DFT results

1. Zn2AuCuRh2Ge in Imm2: DFT (r2SCAN) modulus of rigidity (G) 36 GPa, Young's modulus (Y) 102 GPa